Simulation summary

Pt4S3Se [I-42m, #121] by HISS (remark: doubtful) => direction-averaged hole mass m_h (harmonic mean) 0.653 m₀
Ag2ZnGeTe2Se2 [P1] by r2SCAN meta-GGA => direction-averaged hole mass m_h (harmonic mean) 0.170 m₀